Computed values

compound	symmetry	case	theory	result
ScCu₂InO₄	C2/m	(010) slab, 6.4 Å film	DFT-LDA	mean nearest-neighbor separation 1.856 Å; film thickness measured between the outermost atomic centers 4.825 Å; shortest interatomic distance 1.791 Å
AlB2N3	Imm2	(100) surface, 5.5 Å film	GGA-PBE	mean nearest-neighbor separation 1.558 Å; film thickness measured between the outermost atomic centers 4.161 Å; shortest interatomic distance 1.462 Å
tolbachite (CuCl₂)	C2/m	2D sheet, 2 layers	r2SCAN+D3(BJ)	mean nearest-neighbor separation 2.277 Å; thickness excluding van der Waals radii 8.490 Å; average layer spacing d_avg 5.766 Å
NaTl	Fd-3m	(001) surface, 5.6 Å film	GGA-PBEsol	mean nearest-neighbor separation 3.235 Å; film thickness measured between the outermost atomic centers 4.237 Å; shortest interatomic distance 3.163 Å
V₃B₂	P4/mbm	(100) slab, 5.7 Å film	r2SCAN meta-GGA	mean nearest-neighbor separation 2.022 Å; film thickness measured between the outermost atomic centers 4.579 Å; shortest interatomic distance 1.732 Å
ordered In₀.₅Ga₀.₅P	R3̄m	(112̄0) slab, 5.7 Å film	GGA-PBE	mean nearest-neighbor separation 2.559 Å; film thickness measured between the outermost atomic centers 4.068 Å; shortest interatomic distance 2.480 Å
NbMoSe₄	Pmma	2D sheet, 4 layers	PBE+D3(BJ)	mean nearest-neighbor separation 2.549 Å
RuIr	R3̄m	(112̄0) slab, 4.1 Å film	GGA-PBE	mean nearest-neighbor separation 2.539 Å; film thickness measured between the outermost atomic centers 2.500 Å; shortest interatomic distance 2.462 Å
RbLiS	P4/nmm	(100) slab, 10.9 Å film	GGA-PBEsol	mean nearest-neighbor separation 2.689 Å; film thickness measured between the outermost atomic centers 9.072 Å; shortest interatomic distance 2.379 Å
HfZr₂S₆	P3̄m1	(0001) slab, 8.7 Å film	r2SCAN meta-GGA	mean nearest-neighbor separation 2.565 Å; film thickness measured between the outermost atomic centers 7.589 Å; shortest interatomic distance 2.478 Å
ordered LiAgCl₁.₅Br₀.₅	R3m	(112̄0) slab, 7.6 Å film	GGA-PBEsol	mean nearest-neighbor separation 2.428 Å; film thickness measured between the outermost atomic centers 6.590 Å; shortest interatomic distance 2.284 Å
Sc2O3	R-3c	(0001) surface, 4.7 Å film	GGA-PBEsol	mean nearest-neighbor separation 1.942 Å; film thickness measured between the outermost atomic centers 3.389 Å; shortest interatomic distance 1.905 Å